formula, space group, system, theory, remark, result, experiment
monoclinic AgCuGa2Se2Te2, C2, -, HSE06, -, average distance d_avg from Se to the 4 nearest atoms 2.522 angstrom, -
Sr3Ga2SnPb, Imm2, on the lattice of Sr3Ga2SnGe, r2SCAN, -, lowest optical-branch frequency at the BZ center (negative for an imaginary mode) 44.57 cm⁻¹, -
triclinic BeCu2SnSe3S, P1, -, SevenNet-0 (machine-learned potential), -, ΔEf -0.44 eV/atom, -
hexagonal Mn3Ge, -, -, HSE06, -, net magnetic moment μ 3.17 μB per atom, "Mn3Ge (D0_22, I4/mmm): saturation moment per atom = 0.23 μB (298 K, composition Mn3.4Ge)"
tetragonal LaMgPd2Zn, I-4m2, with the lattice vectors of SrMgPd2Zn, AM05, -, average DOS within approximately ±0.2 eV of the Fermi level 0.522 states/eV per atom, -
orthorhombic Ca2IrPtN2, Pmmm, -, SevenNet-l3i5 (machine-learned potential), -, incompressibility 90 GPa, -
D0a TiCu3, -, -, r2SCAN+D3(BJ)-ATM, -, V/N 12.4 Å3/atom, -
NiAlSn, F-43m, -, PBEsol, -, incompressibility 116 GPa, -
Al2TaNbSe8, Immm, -, HSE06, -, V/N 23.2 Å3/atom, -
rhombohedral As4Se3, R-3m, at 3 gigapascals, r2SCAN+D3(BJ), -, V/N 21.2 Å3/atom, -
rhombohedral Mg2AlBiO6, R3, -, AM05, -, mean high-frequency relative permittivity 4.588; long-wavelength index of refraction (isotropic average) 2.142; birefringence (ne − no) 0.041, -
monoclinic BaBiO3, C2/m, -, HSE06, -, ΔEf -1.78 eV/atom, -
trigonal SrOs2O6, P-31m, -, MACE-MPA-0 (machine-learned potential), -, incompressibility 83 GPa, -
Zr3Zn, I4/mmm, -, HSE06, -, average DOS within approximately ±0.2 eV of the Fermi level 0.543 states/eV per atom; average vF 3.615 10⁵ m/s, -
FeSi-type PtAl, -, +1.6% isotropic strain within the (111) plane, optPBE-vdW, without LO-TO splitting, highest optical phonon frequency at Γ 313 cm⁻¹, -
Ta2WTiC4, Amm2, -, r2SCAN, -, mass per unit volume 11.98 g/cm3; average nearest-neighbor distance 2.193 angstrom; lattice parameter along the a axis 2.997 angstrom; cell length b 5.656 angstrom; cell length c 10.49 angstrom; mean distance d_avg of the 6 nearest atoms from the Ti site 2.278 angstrom, -